DFT results

| compound | space group | functional | remark | adsorption energy of S by HSE06 [eV] | adsorption energy of H less that of S by HSE06 [eV] |
|---|---|---|---|---|---|
| triclinic Pt8Ge5As3Se8(001) | P1 | the study of adsorption in HSE06 (starting from r2SCAN's structures) | on one of two sides that nearly tie | 0.83 | -1.20 |